Computed values

compound & space group & theory & remark & result & lab value \\
\hline
yttrium oxyorthogermanate (Y2GeO5) & P2_1/c & r²SCAN & - & ε∞ 3.59; ionic permittivity 8.31; optical index n 1.90; birefringence magnitude 0.052; reflectance in the transparent region below the gap 0.096; electronic dipole polarizability 11.9 Å³ per formula unit & Y2GeO5 (phase not stated): refractive index 1.848 \\
Sr3OsO6 & P-1 & HSE & - & ε∞ 4.32; optical index n 2.08; birefringence magnitude 0.064; reflectance in the transparent region below the gap 0.123; electronic dipole polarizability 18.5 Å³ per formula unit & - \\
BaGaSbO5 & C2/c & HSE & - & ε∞ 3.51; optical index n 1.87; birefringence magnitude 0.061; reflectance in the transparent region below the gap 0.092; electronic dipole polarizability 12.4 Å³ per formula unit & - \\
Mg(ClO4)2·2H2O & C2/m & HSE & - & ε∞ 2.21; optical index n 1.49; birefringence magnitude 0.018; reflectance in the transparent region below the gap 0.038; electronic dipole polarizability 12.5 Å³ per formula unit & - \\
Ta3O6N & Cm & r²SCAN & has imaginary modes & ε∞ 5.20; optical index n 2.28; birefringence magnitude 0.012; reflectance in the transparent region below the gap 0.152; electronic dipole polarizability 19.1 Å³ per formula unit; highest longitudinal-optic (LO) polar mode frequency 1039 1/cm & - \\
Sr2InReO6 & P21/c & PBEsol+U & - & ε∞ 6.65; ionic permittivity 15.2; optical index n 2.58; birefringence magnitude 0.207; reflectance in the transparent region below the gap 0.195; electronic dipole polarizability 20.4 Å³ per formula unit & - \\
AgScW2O8 & C2/c & r²SCAN & - & ε∞ 5.18; ionic permittivity 11.2; optical index n 2.27; birefringence magnitude 0.144; reflectance in the transparent region below the gap 0.152; electronic dipole polarizability 20.5 Å³ per formula unit & - \\
CsLiSO3·2H2O & Cm & HSE & - & ε∞ 2.33; optical index n 1.53; birefringence magnitude 0.022; reflectance in the transparent region below the gap 0.043; electronic dipole polarizability 11.1 Å³ per formula unit & - \\
Rb2CoF6 & Fm-3m & r2SCAN+U and HSE06 & - & ε∞ 2.19; ionic permittivity 2.47; optical index n 1.48; birefringence magnitude 0.000; reflectance in the transparent region below the gap 0.037; electronic dipole polarizability 10.1 Å³ per formula unit & - \\
AuInO2 & R-3m & r²SCAN & - & ε∞ 5.84; ionic permittivity 3.31; optical index n 2.42; birefringence magnitude 0.205; reflectance in the transparent region below the gap 0.172; electronic dipole polarizability 8.70 Å³ per formula unit & - \\
KNbS2 & P6_3/mmc & r²SCAN & - & ε∞ 10.2; ionic permittivity 1.40; optical index n 3.20; birefringence magnitude 1.277; reflectance in the transparent region below the gap 0.274; electronic dipole polarizability 14.5 Å³ per formula unit & - \\
(ClO2)GeF5 & C222_1 & r2SCAN and r2SCAN+rVV10 & has imaginary modes & ε∞ 2.47; optical index n 1.57; birefringence magnitude 0.166; reflectance in the transparent region below the gap 0.049; electronic dipole polarizability 9.29 Å³ per formula unit; highest longitudinal-optic (LO) polar mode frequency 1369 1/cm & - \\
magnesium germanium nitride (MgGeN2) & I-42d & r²SCAN & - & ε∞ 4.72; ionic permittivity 4.01; optical index n 2.17; birefringence magnitude 0.081; reflectance in the transparent region below the gap 0.137; electronic dipole polarizability 6.20 Å³ per formula unit & - \\
La5InTe8 & I-4 & HSE & - & ε∞ 11.1; optical index n 3.33; birefringence magnitude 0.082; reflectance in the transparent region below the gap 0.290; electronic dipole polarizability 84.2 Å³ per formula unit & - \\
Ti2WO6 & C2/m & HSE & - & ε∞ 9.03; optical index n 3.00; birefringence magnitude 0.234; reflectance in the transparent region below the gap 0.251; electronic dipole polarizability 16.7 Å³ per formula unit & - \\
KNaSmTaO5 & P4/nmm & r²SCAN & - & ε∞ 3.26; ionic permittivity 9.13; optical index n 1.81; birefringence magnitude 0.051; reflectance in the transparent region below the gap 0.083; electronic dipole polarizability 13.7 Å³ per formula unit & - \\